Calculated properties

## YOs3O9 (P21/m)
r²SCAN results
maximum local spin magnetic moment μ_spin within a sphere: 0.96 μ_B
altermagnetic stabilisation energy, min E_other − min EAM: -10 meV per magnetic atom

## CuMoO4 (P21/c)
r²SCAN+U results
maximum local spin magnetic moment μ_spin within a sphere: 0.73 μ_B
average spin splitting in the highest 1 eV of occupied states: 0.013 eV
average spin splitting within 1 eV above the conduction band minimum: 0.002 eV

## Tl-2201 (CuBa2Tl2O6) (#139)
r²SCAN+U results
maximum local spin magnetic moment μ_spin within a sphere: 0.56 μ_B

## scandium cobalt antimonide ScCoSb (#186)
r²SCAN results
maximum local spin magnetic moment μ_spin within a sphere: 1.14 μ_B
altermagnetic stabilisation energy, min E_other − min EAM: -39 meV per magnetic atom